When the aqueous cleavage of the Zn-O bond of Zn(OH)(H2O)2-OSn(OH)3 (a cluster model of an oxide of In, Ga, Zn or Sn, such as IGZO or ITO) by acid hydrolysis with H3O⁺ (3 further explicit waters, etchant at 1 mol/L, hydrolysis) is calculated with PBE0-D3(BJ)/SMD//B3LYP-D4 (remark: this method missed its lab check; includes the metal's uptake of water; the metal may hold too few waters; forms with a further bridge, which can be much lower, were left out), the Gibbs energy of the transition state relative to the separated reactants (Zn-O breaks, 25 °C) is -82.9 kJ/mol and the Gibbs energy of the product complex relative to the separated reactants (25 °C) is -94.5 kJ/mol.

We ran ωB97M-V/SMD//B3LYP-D4 on the aqueous oxidation of the Si-H bond of Si(GeH3)3-H (a cluster model of SiGe) by peracetic acid (3 further explicit waters, etchant at 1 mol/L, one-step oxidation) (remark: this method missed its lab check; probably too high, as this functional overestimates saddles with a long O-O bond) and found that its Gibbs energy of the transition state relative to the separated reactants (Si-O forms, H-O forms, Si-H breaks, O-O breaks and H transfer, 25 °C) is 141.2 kJ/mol.

When Si–Cl bond scission by OH⁻(aq) in the SiH2(SiH3)–Cl cluster representing a halogen-etched Si surface (3 more waters included explicitly, 1 mol dm⁻³ etchant, proceeds directly with no adduct) is calculated with ωB97M-V/SMD//B3LYP-D4 (remark: this method missed its lab check; no saddle was found, so a constrained structure stands in for it; in ωB97M-V/SMD it lies below a neighboring minimum, so is no barrier from that side), the Gibbs energy of the transition state relative to the separated reactants (Si-O forms, Si-Cl breaks and H transfer, 25 °C) is 28.6 kJ/mol.

When the aqueous cleavage of the Zr-N bond of Zr(OH)3-NHZr(OH)3 (a cluster model of the oxidised surface of a nitride of Zr) by acid hydrolysis with H3O⁺ (3 further explicit waters, etchant at 1 mol/L, hydrolysis) is calculated with ωB97M-V/SMD//B3LYP-D4 (remark: this method missed its lab check; no saddle was found, so a constrained structure stands in for it; includes the metal's uptake of water; the metal may hold too few waters; forms with a further bridge, which can be much lower, were left out), the Gibbs energy of the transition state relative to the separated reactants (Zr-N breaks, 25 °C) is -110.3 kJ/mol.

When the rupture of the Zr–N bond of Zr(OH)3-NHZr(OH)3 (a molecular model of the oxidised surface of zirconium nitride) by the OH⁻ anion in water (3 more waters included explicitly, 1 mol dm⁻³ etchant, proceeds by hydrolysis) is calculated with r2SCAN-D4/SMD//B3LYP-D4 (remark: this method missed its lab check; no saddle was found, so a constrained structure stands in for it; includes the metal's uptake of water; the metal may hold too few waters; forms with a further bridge, which can be much lower, were left out), the Gibbs energy of the transition state relative to the separated reactants (Zr-N breaks, 25 °C) is -109.2 kJ/mol.

We ran LC-ωPBE-D3(BJ)/SMD//B3LYP-D4 on the aqueous cleavage of the Sn-O bond of Sn(CH3)(OH)2-OSn(OH)2CH3 (a cluster model of a tin-oxo resist) by water (helped by NH3) (3 more waters included explicitly, 1 mol dm⁻³ etchant, proceeds by hydrolysis) (remark: this method missed its lab check; no saddle was found, so a constrained structure stands in for it; includes the metal's uptake of water; the metal may hold too few waters; forms with a further bridge, which can be much lower, were left out) and found that its Gibbs energy of the transition state relative to the separated reactants (Sn-O breaks, 25 °C) is 4.2 kJ/mol.

We ran ωB97M-V/SMD//B3LYP-D4 on the aqueous oxidation of the Si-H bond of SiH(SiH3)2-H (a cluster model of silicon) by H2O2 with HF (one-step oxidation mechanism, with 3 additional explicit waters, etchant as a preformed complex at 1 M) (remark: this method missed its lab check; probably too high, as this functional overestimates saddles with a long O-O bond) and found that its Gibbs energy of the transition state relative to the separated reactants (Si-O forms, H-O forms, Si-H breaks, O-O breaks and 2 H transfers, 25 °C) is 166.0 kJ/mol.

When hydrolysis of Zr(OH)3–OZr(OH)3 (a cluster mimicking ZrO2) at the Zr–O bond promoted by NH3(aq) (3 more waters included explicitly, 1 mol dm⁻³ etchant, proceeds by hydrolysis) is calculated with ωB97M-V/C-PCM//B3LYP-D4 (remark: this method missed its lab check; in ωB97M-V/SMD it lies below a neighboring minimum, so is no barrier from that side; includes the metal's uptake of water; the metal may hold too few waters; forms with a further bridge, which can be much lower, were left out), the Gibbs energy of the transition state relative to the separated reactants (Zr-O breaks, 25 °C) is -44.8 kJ/mol.

We ran LC-ωPBE-D3(BJ)/SMD//B3LYP-D4 on the aqueous cleavage of the Hf-O bond of HfF3-OSi(OH)3 (a cluster model of a silicate of Hf) by water (hydrolysis in pure H₂O, 3 explicit waters in addition to the reactants) (remark: this method missed its lab check; no saddle was found, so a constrained structure stands in for it; includes the metal's uptake of water; the metal may hold too few waters; forms with a further bridge, which can be much lower, were left out) and found that its Gibbs energy of the transition state relative to the separated reactants (Hf-O breaks, 25 °C) is -17.9 kJ/mol.

We ran LC-ωPBE-D3(BJ)/SMD//B3LYP-D4 on aq. H2SO5 oxidation of Si(GeH3)(OH)2-GeH3 (Si-Ge bond, SiGe cluster model) (one-step oxidation mechanism, with 3 additional explicit waters, etchant as a preformed complex at 1 M) (remark: this method missed its lab check; a structure keeps a stray imaginary mode) and found that its Gibbs energy of the transition state relative to the separated reactants (Si-O forms, Ge-O forms, Si-Ge breaks, O-O breaks and 2 H transfers, 25 °C) is 110.1 kJ/mol.

When the aqueous cleavage of the Sn-N bond of Sn(OH)3-NHSn(OH)3 (a cluster model of the oxidised surface of a nitride of Sn) by acid hydrolysis with H3O⁺ (3 further explicit waters, etchant at 1 mol/L, hydrolysis) is calculated with PBE0-D3(BJ)/SMD//B3LYP-D4 (remark: this method missed its lab check; no saddle was found, so a constrained structure stands in for it; includes the metal's uptake of water; the metal may hold too few waters; forms with a further bridge, which can be much lower, were left out), the Gibbs energy of the transition state relative to the separated reactants (Sn-N breaks, 25 °C) is -34.6 kJ/mol.

We ran ωB97M-V/SMD//B3LYP-D4 on the aqueous oxidation of the Ge-H bond of Ge(GeH3)2(SiH3)-H (a cluster model of SiGe) by HO2⁻ (3 further explicit waters, etchant at 1 mol/L, one-step oxidation) (remark: this method missed its lab check; probably too high, as this functional overestimates saddles with a long O-O bond) and found that its Gibbs energy of the transition state relative to the separated reactants (Ge-O forms, H-O forms, Ge-H breaks and O-O breaks, 25 °C) is 126.3 kJ/mol.

We ran ωB97M-V/SMD//B3LYP-D4 on the aqueous cleavage of the Zn-O bond of Zn(OH)(H2O)2-OZn(OH)(H2O)2 (a cluster model of an oxide of In, Ga, Zn or Sn, such as IGZO or ITO) by acid hydrolysis with H3O⁺ (3 further explicit waters, etchant at 1 mol/L, hydrolysis) (remark: this method missed its lab check; includes the metal's uptake of water; the metal may hold too few waters; forms with a further bridge, which can be much lower, were left out) and found that its Gibbs energy of the transition state relative to the separated reactants (Zn-O breaks, 25 °C) is -18.5 kJ/mol and its Gibbs energy of the product complex relative to the separated reactants (25 °C) is -39.1 kJ/mol.

We ran PBE0-D3(BJ)/SMD//B3LYP-D4 on the aqueous cleavage of the Ga-O bond of Ga(OH)2(H2O)-OSi(OH)3 (a cluster model of a silicate of Ga) by water (3 further explicit waters, in pure water, hydrolysis) (remark: this method missed its lab check; no saddle was found, so a constrained structure stands in for it; includes the metal's uptake of water; the metal may hold too few waters; forms with a further bridge, which can be much lower, were left out) and found that its Gibbs energy of the transition state relative to the separated reactants (Ga-O breaks, 25 °C) is 9.1 kJ/mol.

We ran r2SCAN-D4/SMD//B3LYP-D4 on Si cluster model SiH(SiH3)2-H undergoing Si-H oxidation by Br2 in water (single-step oxidation in 1 M etchant, 3 extra water molecules treated explicitly) (remark: this method missed its lab check; no saddle was found, so a constrained structure stands in for it) and found that its Gibbs energy of the transition state relative to the separated reactants (Si-O forms, H-Br forms, Si-H breaks, Br-Br breaks and H transfer, 25 °C) is 38.5 kJ/mol.

We ran ωB97M-V/SMD//B3LYP-D4 on peracetic acid oxidation of the Ge-H bond of the germanium model cluster GeH2(GeH3)-H in water (single-step oxidation in 1 M etchant, 3 extra water molecules treated explicitly) (remark: this method missed its lab check; probably too high, as this functional overestimates saddles with a long O-O bond) and found that its Gibbs energy of the transition state relative to the separated reactants (Ge-O forms, H-O forms, Ge-H breaks, O-O breaks and 2 H transfers, 25 °C) is 130.2 kJ/mol.

When oxidation by aqueous H2O2 of the Ge–H bond in SiGe modeled as a Ge(SiH3)3–H cluster (single-step oxidation in 1 M etchant, 3 extra water molecules treated explicitly) is calculated with ωB97M-V/SMD//B3LYP-D4 (remark: this method missed its lab check; probably too high, as this functional overestimates saddles with a long O-O bond), the Gibbs energy of the transition state relative to the separated reactants (Ge-O forms, H-O forms, Ge-H breaks, O-O breaks and 4 H transfers, 25 °C) is 161.7 kJ/mol.

We ran ωB97M-V/C-PCM//B3LYP-D4 on the aqueous oxidation of the Ge-H bond of GeH(GeH3)2-H (a cluster model of germanium) by peracetic acid (3 further explicit waters, etchant at 1 mol/L, one-step oxidation) (remark: this method missed its lab check; probably too high, as this functional overestimates saddles with a long O-O bond) and found that its Gibbs energy of the transition state relative to the separated reactants (Ge-O forms, H-O forms, Ge-H breaks, O-O breaks and 2 H transfers, 25 °C) is 142.8 kJ/mol.

We ran ωB97M-V/C-PCM//B3LYP-D4 on Ge-Ge bond oxidation by aqueous peracetic acid (Ge cluster model Ge(GeH3)2F-GeH3) (single-step oxidation in 1 M etchant, 3 extra water molecules treated explicitly) (remark: this method missed its lab check; probably too high, as this functional overestimates saddles with a long O-O bond) and found that its Gibbs energy of the transition state relative to the separated reactants (3 Ge-O bonds form, Ge-Ge breaks, O-O breaks and H transfer, 25 °C) is 143.7 kJ/mol.

When the H3PO4-facilitated reaction of water with Si(SiH3)2(OH)-SiH3 (a silicon cluster model) that breaks the Si–Si bond in aqueous solution (3 more waters included explicitly, 1 mol dm⁻³ etchant, proceeds directly with no adduct) is calculated with r2SCAN-D4/SMD//B3LYP-D4 (remark: this method missed its lab check), the Gibbs energy of the transition state relative to the separated reactants (Si-O forms, Si-Si breaks and 3 H transfers, 25 °C) is 118.9 kJ/mol and the Gibbs energy of the product complex relative to the separated reactants (25 °C) is -57.9 kJ/mol.